DFT results

Task: estimate the DFT-r2SCAN result for CsS2Se3Ta3Te [No. 38].
Answer: volume 28.9 Å³ per atom

Task: estimate the DFT-r2SCAN result for La2MgZrO6 [P21/c].
Answer: volume 13.3 Å³ per atom

Task: estimate the DFT-r2SCAN result for Co4GeMn4Ni4Si3 [No. 215].
Answer: volume 11.6 Å³ per atom

Q: What does DFT-r2SCAN give for Ti2BeGe3Te [P4/nmm]?
A: The volume is 17.3 Å³ per atom.